With LDA, we obtain for Cr (space group Im-3m) a unit cell dimension a of 2.788 Å. In the lab, it shows a = 2.885 Å (annealed, X-ray diffraction).